{"compound": "Ga2O3 in the amorphous phase", "system": "Ga atom (neighbours O at 1.86, 1.88, 1.91, 2.02 and 2.06 Å; nearest metal Ga at 2.90 Å; 4.49 Å from the defect) at an O vacancy with one H 2.9 Å away (charge 0; as H on metal; the missing O was bonded to 3 Ga; the metals nearest to the vacant site are Ga at 1.4 Å, Ga at 1.8 Å, Ga at 2.6 Å, Ga at 3.4 Å and Ga at 3.5 Å)", "method": "r2SCAN meta-GGA", "remark": "not checked against measurements; a learned potential made the glass; this method's Ga and In couplings were 30 to 70% too small in two measured radicals; the isotropic part lacks core polarization; this form is never the stable one in HSE06", "isotropic ⁶⁹Ga hyperfine coupling [MHz]": 38.5, "principal ⁶⁹Ga hyperfine value (smallest in size) [MHz]": 34.6, "principal ⁶⁹Ga hyperfine value (middle in size) [MHz]": 35.6, "principal ⁶⁹Ga hyperfine value (largest in size) [MHz]": 45.2}